Calculated properties

adsorbate-free Ir(111), band of the Ir-O stretch of O bonded to Ir and Ru (2 modes per cell) at the reacting site after the step RuO4 → RuO3* + O*, 1.0 nm² cell by GGA-PBEsol (remark: not checked against measurements; the product may have lower forms) => infrared intensity (per cell, field normal to the surface) 2.4 km/mol
amorphous In-Zn-O with In:Zn = 1:2, O atom (of a hydroxyl; neighbours Zn at 1.99 Å (which has 4 O), Zn at 2.03 Å (4 O), Zn at 2.12 Å (6 O); H at 0.986 Å; 0.99 Å from the defect) at interstitial H (charge +1; as a hydroxyl; nearest metals Zn at 2.3 Å, Zn at 2.4 Å, In at 2.5 Å, Zn at 2.5 Å and Zn at 2.6 Å), 1 eV broadening, energy scale calibrated to ZnO's measured peak by LAK with a full core hole on r2SCAN geometries (remark: not checked against measurements; a learned potential made the glass) => peak cross-section of the O K-edge absorption (the only peak) 1.42 Mb